Calculated properties

LAK run on substitutional Cl_O in the a-ZrO2-based stack between TiN(001) electrodes, O excess 5.2 nm⁻², interface 1, 2.1 Å from the electrode's outermost plane, site bonded to 1 Ti and 2 Zr, 8.6×10¹³ /cm² (remark: one site in one model) finished: ΔN_Bader of the electrode due to the defect (positive for electrons gained) = 0.29, Q_Bader(Cl) = -0.70 e